Calculated properties

V6MnGa(100) in #200; r²SCAN; surface energy 2.51 J/m2
Pd6Si(011) in #63; r²SCAN (remark: perhaps lowered by a distortion); surface energy 1.57 J/m2
ZB InAs(311); r²SCAN; surface energy 0.73 J/m2; vs experimental value: InAs (F-43m): surface energy = 0.43 J/m² (single crystal, (110) face, indentation)
Cu3Ga3Te4Se2(201) in #5; r2SCAN+rVV10; surface energy 0.57 J/m2
In2SeS(10-13) in #156; r2SCAN+rVV10 (remark: perhaps lowered by a distortion); surface energy 0.29 J/m2
Y6GaSe2S3 in C2/m, (10-1) surface; r2SCAN+rVV10; surface energy 0.86 J/m2
CoPd8 in I4/mmm, (411) surface; r²SCAN; surface energy 1.72 J/m2
Ti4SiN2 in P63/mmc, (20-21) surface; r²SCAN; surface energy 1.98 J/m2